Simulation summary

[LDA] YMnC2 (Cmcm), two-up, two-down spin sequence (remark: doubtful: it includes the strain energy of another functional's geometry): relative total energy (ferromagnetic start = 0) = 8.703 meV per Mn atom